At the GFN1-xTB (tight binding) level, In5NP4 (space group R3m, rhombohedral) (remark: without LO-TO splitting) shows a highest optical phonon frequency at Γ of 417 cm-1.

According to r2SCAN, MoSiC2 (space group P3m1, trigonal) (+3% strain along the [0001] axis, no transverse cell relaxation) has a density of states within about 0.2 eV of the Fermi energy of 0.277 states/eV per atom, a mean Fermi velocity ⟨v_F⟩ of 3.807 10⁵ m/s, a strain energy per atom of 14.43 meV per atom and a uniaxial stress (+ tensile, − compressive) of 12.71 GPa.

At the LDA level, In3GaSe2S2 (space group R3m) (-0.5% biaxial strain in the (0001) plane) shows an electron band mass of 0.09 m_0.

As measured, Pt (Fm-3m) has a C44 of 76.5 GPa (fcc). At the PBEsol level, Pt shows a single-crystal elastic constant C44 of 87.46 GPa.

According to PBEsol, CdMnO2 (cadmium manganese oxide) (space group P3m1, trigonal) has a ΔH_f of -1.1 eV/atom.

At the PBEsol level, TiHfGeSi3 (space group C2, monoclinic) ((001) in-plane biaxial strain of +2.4%, no out-of-plane cell relaxation) shows a density of states within about 0.2 eV of the Fermi energy of 0.354 states/eV per atom.

According to PBEsol+U, CoNi2WO6 (cobalt nickel tungsten oxide) (space group R3, rhombohedral) (under 4 GPa) has a maximum atom-resolved spin moment of 2.638 Bohr magnetons.

At the PBEsol level, a 2D form of WS2 (tungsten sulfide) (+2.4% equibiaxial in-plane strain) shows a computed E_gap of 1.4 eV.